First-principles data

Task: estimate the PBEsol ΔSCF on r2SCAN+rVV10 geometries result for a surface Zn atom (bonded to 4 O; 1.4 Å below the adsorbate-free surface's top heavy atom) beside the adsorbed product of the step O-ZnEt* + OH → O-Zn(OH)* + Et (earlier: ZnEt2 binds at O-H and loses Et as C2H6) on hydroxylated wurtzite ZnO(0001) with a bridging OH density of 5.6 × 10¹⁴ cm⁻² (adsorption density 0.92 nm⁻²) (remark: its lab check passed, but had no case like this; the slab has an unscreened polarization field; the slab's own field lowers the top's lines by roughly 0.2 eV against the substrate's; the product may have lower forms).
Answer: E_B(Zn 2p3/2) − E_B(substrate Zn 2p3/2) 0.59 eV